First-principles data

Compound	Symmetry	Case	Method	E$_{vac}$ − E$_{VBM}$ [eV]
magnesium germanium nitride (MgGeN$_2$)	I$\bar{4}$2d	(110) slab, 10.0 Å film	rev-vdW-DF2	5.53
TiRuO$_3$	P2$_1$/m	(001) slab, 13.4 Å film	SOGGA	5.09
BaCaZnBi$_2$	Cmc2$_1$	(100) slab, 4.8 Å film	DFT-HSE06	3.53
NaAuSe$_2$	P2$_1$/c	(100) slab, 13.6 Å film	DFT-PBEsol	5.22
wurtzite-stannite Ag$_2$ZnSiS$_4$	-	(010) slab, 13.8 Å film	mBEEF	5.67
HoAsO4	I41/amd	(100) surface, 10.6 Å film	DFT-PBEsol	6.56
MgHg$_4$STe$_4$	Imm2	(100) slab, 9.1 Å film	optB86b-vdW	5.18
Cs$_3$Rb$_2$CuSb$_2$	R$\bar{3}$m	(10$\bar{1}$0) slab, 9.0 Å film	DFT-HSE06	1.51
Tl$_3$SeF	P2$_1$/m	(010) slab, 4.2 Å film	DFT-PBEsol	4.27
Cs$_2$SnCl$_2$At$_2$	I4/mmm	(100) slab, 5.6 Å film	DFT-HSE06	5.46
Ra$_2$PdO$_3$	Immm	(010) slab, 8.2 Å film	DFT-PBEsol	2.76
Cd$_2$HgS$_2$Se	Imm2	(010) slab, 4.2 Å film	DFT-PBEsol	5.55